First-principles data

polar orthorhombic (Pca21) HfO2 with Si on 3.12% of the cation sites, stress-free, single Hf31SiO64 special quasirandom structure, collective polarization reversal through the Pbcm intermediate with oxygen crossing the cation planes by DFT (r2SCAN) (remark: the same calculation in r2SCAN+rVV10 missed its lab check; real films switch at far lower fields) → ideal coercive field from the steepest point of the switching energy profile, forward 20.4 MV/cm, intrinsic coercive field from the maximum slope of the switching path, backward 20.4 MV/cm
a-In–Ga–Zn–O with cation ratio In:Ga:Zn = 2:1:2, O atom (neighbours Ga at 1.83 Å (which has 4 O), Ga at 1.95 Å (5 O), In at 2.21 Å (6 O); 3.92 Å from the defect) at an O vacancy (charge 0; the missing O was bonded to 2 In, 1 Ga and 1 Zn; nearest metals Zn at 1.5 Å, In at 1.9 Å, Ga at 2.5 Å, In at 2.6 Å and Zn at 3.1 Å), spectral broadening 1 eV, measured ZnO peak used as the energy calibration standard by r2SCAN with a full core hole (remark: not checked against measurements; a learned potential made the glass) → O K-edge XAS peak cross-section (1st of 2 peaks) 1.25 Mb, O K-edge XAS peak cross-section (peak 2 of 2) 0.76 Mb
W(110) slab (Im-3m), without surface reconstruction by DFT-PBEsol (remark: not checked against measurements) → specific surface energy 3.58 J m⁻² [measured: W (Im-3m): mean surface energy 2.765 J/m²]
the gas-phase dissociative ionization e⁻ + Ta(NtBu)H → Ta(NtBu)⁺ + H + 2 e⁻ by PBE0-D3(BJ)//ωB97X-D3(BJ) (remark: not checked against measurements; a ground state's spin is unsure; lacks the spin-orbit correction) → thermodynamic energy threshold E_thr at 0 K 9.35 eV